Simulation summary

SevenNet-l3i5+D3(BJ) (machine-learned potential) run on InGaSc₂N₄ [P-42m, #111] finished: heat of formation = -0.99 eV per atom